Simulation summary

Np3HgTl2O12 [C2/m]
functional: r2SCAN shifted to the HSE06 gap
n (λ = 589 nm, E at 11° to a): 2.16
refractive index nb at 589 nm: 2.24
index of refraction at 589 nm for light polarized 40° from the c-axis: 2.29

La2SrBr8 [C2/m]
functional: r2SCAN+rVV10 shifted to the HSE06 gap
index of refraction at 589 nm for light polarized 38° from the c-axis: 1.93
n (λ = 589 nm, E at 37° to a): 1.99
refractive index nb at 589 nm: 2.02

AsTeSe2 [P1]
functional: r2SCAN+rVV10 shifted to the HSE06 gap
n (λ = 589 nm, E at 4° to a): 3.18
index of refraction at 589 nm for light polarized 39° from the c-axis: 3.58
n (λ = 589 nm, E at 41° to b): 3.96

Sr2AmP2O8 [R-3m]
functional: r2SCAN shifted to the HSE06 gap
ordinary refractive index at 589 nm: 1.85
n (E ∥ c, λ = 589 nm): 1.83

Li4HfS4 [C2/m]
functional: r2SCAN shifted to the HSE06 gap
index of refraction at 589 nm for light polarized 15° from the c-axis: 2.29
n (λ = 589 nm, E at 51° to a): 2.35
refractive index nb at 589 nm: 2.50

ULa6O12 [R-3]
functional: r2SCAN shifted to the HSE06 gap
ordinary refractive index at 589 nm: 2.04
n (E ∥ c, λ = 589 nm): 2.00

CrAlSe3 [P2_1/m]
functional: r2SCAN+rVV10 shifted to the HSE06 gap
index of refraction at 589 nm for light polarized 23° from the c-axis: 3.07
n (λ = 589 nm, E at 30° to a): 3.25
refractive index nb at 589 nm: 3.44

BiLaCa2O6 [P2_1/c]
functional: r2SCAN shifted to the HSE06 gap
refractive index n for 589 nm light polarised almost normal to the a–b plane: 2.02
n (λ = 589 nm, E at 6° to a): 2.07
refractive index nb at 589 nm: 2.08